DFT results

* PtZr (Pm-3m): GGA-PBE ΔH_f -0.92 eV/atom; vs measured: PtZr (Cmcm): formation enthalpy -190 kJ/mol, or -0.99 eV/atom
* HfZr4VN6 (Pm): AM05 (remark: doubtful: it includes the strain energy of another functional's geometry) ΔH_f -1.88 eV/atom
* Sr2GdAs6 (#14): PBE+U ΔH_f -0.70 eV/atom
* Na3TlCoO3 (#9): PBE+U ΔH_f -1.30 eV/atom
* In5P2Sb3 (#160): PET-OMat-S (machine-learned potential) ΔH_f -0.11 eV/atom
* Pb3SeTe2 (#12), C2/m ordering: GGA-PBEsol ΔH_f -0.42 eV/atom
* Li2SbNbO6 (#148): vdW-DF-C09 ΔH_f -2.26 eV/atom
* CSn3O8 (#160): r²SCAN (remark: doubtful: it includes the strain energy of another functional's geometry) ΔH_f -1.03 eV/atom
* SiCO4 (#65): r²SCAN+rVV10 ΔH_f -1.05 eV/atom
* Cr3CoAs4 (#10): PET-OMat-S (machine-learned potential) ΔH_f -0.15 eV/atom
* La2FeAlO6 (#123): DFT-LDA (remark: doubtful: it includes the strain energy of another functional's geometry) ΔH_f -3.20 eV/atom
* MgAg6Cl8 (Fm-3m): WC (remark: doubtful: it includes the strain energy of another functional's geometry) ΔH_f -0.71 eV/atom
* InZnVO4 (#17): PBE+U ΔH_f -2.12 eV/atom
* PbTaO3Se (Amm2): GGA-PBE (remark: doubtful: it includes the strain energy of another functional's geometry) ΔH_f -1.64 eV/atom
* Ge2BiSb3Te8 (#6): PW91 (remark: doubtful: it includes the strain energy of another functional's geometry) ΔH_f -0.12 eV/atom
* SiO2 (P6222): r²SCAN ΔH_f -3.05 eV/atom; vs measured: SiO2 (phase not stated): formation enthalpy -910.7 kJ/mol (298 K)
* ZnCdAl (P4mm): revTPSS (remark: doubtful: it includes the strain energy of another functional's geometry) ΔH_f 0.12 eV/atom
* BaSrV2S6 (#187): SevenNet-l3i5 (machine-learned potential) ΔH_f -1.31 eV/atom
* NaCl: GGA-PBE ΔH_f -1.83 eV/atom; vs measured: formation enthalpy -411.15 kJ/mol, or -2.1306 eV/atom (298.15 K)
* Cu5NiSn2 (#25): BLYP ΔH_f 0.11 eV/atom
* Ba3HfZr2O9 (#123): RPBE (remark: doubtful: it includes the strain energy of another functional's geometry) ΔH_f -3.11 eV/atom
* RbTl2CrF6 (#225): PBE+U ΔH_f -2.66 eV/atom
* Hf2SnO6 (#71): GGA-PBEsol (remark: doubtful: it includes the strain energy of another functional's geometry) ΔH_f -2.82 eV/atom
* SiGe7 (#215): GGA-PBEsol ΔH_f 0.01 eV/atom